| formula | symmetry | case | functional | remark | result |
|---|---|---|---|---|---|
| (110) Sr3Cu2In4 surface | C2/m | d_slab = 8.6 Å | DFT-PBEsol | doubtful: the cells may differ in a second way, such as a distortion that only some of them made, so their differences needn't come from the stated change | surface energy 0.69 J/m2 |
| (010) Hf2RuPdBi2 surface | I-42d | d_slab = 4.5 Å | HISS+SOC | - | ionization energy 4.15 eV |
| (001) Ir2RhAl8 surface | Immm | d_slab = 5.7 Å | DFT (LDA) | - | calculated band gap 0.00 eV |
| Hf3Zr5C2N2 | C2 | - | OFR2 | doubtful: it includes the strain energy of another functional's geometry | energy of formation -1.06 eV/atom |
| NbMoSe2Te2 | P-6m2 | tellurium-site bismuth, substitution level 1/8 | DFT-PBEsol | doubtful: the cells may differ in a second way, such as a distortion that only some of them made, so their differences needn't come from the stated change | density of states within about 0.4 eV of the Fermi level 0.602 states/eV per atom |
| Nb3C2 | R-3c | - | PET-OMat-S (machine-learned potential) | without LO-TO splitting | top optical phonon 680 cm-1 |
| CdZnSSe | Pmm2 | zinc-site gallium (site 2 of 3), substitution level 1/6 | WC | doubtful: it includes the strain energy of another functional's geometry | substitution energy 1.16 eV |
| Pt6AgAu3Cu4 | P1 | - | PET-OMAD-S (machine-learned potential) | - | shear modulus (Hill average) 43.08 GPa; Young's modulus (Hill average) 120.4 GPa; highest zone-centre vibration of the computed cell 204.6 cm⁻¹; energy of mixing from Pt3Ag2Cu2 and Pt3Au2Cu2 in the C2/m structure -1.924 meV/atom; Poisson's ratio (Hill average) 0.397; longitudinal speed of sound in a polycrystal 3.818 km/s |
| (010) CsRbHOCl surface | Cm | d_slab = 12.9 Å | PBEsol+D3(BJ) | - | calculated smallest direct gap 2.274 eV |
| ScAlO3 perovskite | - | scandium-site barium, substitution level 1/8 | DFT-HSE06 | doubtful: two programs disagree under PBEsol | substitution energy 7.52 eV |
| BaZrO3 | Imma | - | DFT-PBEsol | doubtful | mean distance to the nearest neighbour 2.230 Å; mean distance from Ba to its 5 nearest neighbours 2.837 Å |
| (101) Mg4IrCu surface | P4/mmm | d_slab = 9.1 Å | r²SCAN+SOC | doubtful: it includes the strain energy of another functional's geometry | surface energy 1.34 J/m2 |
| Cu2HgSiSe4 | Pmn21 | copper-site molybdenum, substitution level 1/8 | DFT (LDA) | doubtful: it includes the strain energy of another functional's geometry | substitution energy 3.40 eV |
| (010) KAuSe surface | Cmcm | d_slab = 16.3 Å | DFT-HSE06 | - | ionization energy 4.98 eV |
| ScHfGa6 | P4/mmm | neutral Sc vacancy, 32-atom cell | DFT-PBEsol | - | density of states within about 0.4 eV of the Fermi level 0.353 states/eV per atom |
| Mg3Pt12Ge | P4/mmm | - | TM | - | density of states within about 0.4 eV of the Fermi level 0.674 states/eV per atom |
| BaSO4 | Pnma | neutral O vacancy (site 2 of 3), 48-atom cell, from the pure elements | DFT-PBEsol | - | defect formation energy 2.92 eV |
| SnSiO4 | F-43m | - | DFT-r2SCAN | doubtful | hole mass (harmonic mean over directions) 2.579 m_e |
| CoPd2 | Immm | - | DFT-r2SCAN | - | volume 13.9 Å³/atom |
| chalcopyrite MgSiP2 | I-42d | silicon-site bismuth, substitution level 1/10 | DFT-PBEsol | doubtful: the moment doesn't fit the electron count, so bands are partly filled on this k-mesh | net spin moment of the cell 0.764 μB; largest spin moment on one atom 0.073 μB |
| Mg3CuAl3Ge2 | P-62m | (10-10) surface, 5.8 Å film | DFT-PBEsol | - | density of states within about 0.2 eV of the Fermi level 0.577 states/eV per atom |
| (001) Ti2Sn surface | Pnma | d_slab = 4.3 Å | DFT-PBEsol | - | calculated band gap 0.00 eV |
| (110) Sc4AgCu surface | P4/mmm | d_slab = 6.9 Å | DFT-r2SCAN | - | spin polarisation near the Fermi level 4.45 % |
| La6PS5 | C2/m | - | N12 | - | density of states within about 0.4 eV of the Fermi level 0.714 states/eV per atom |